In4Zn3CdGe4N12 [#1] by r2SCAN meta-GGA -> r2SCAN electronic dielectric constant 6.39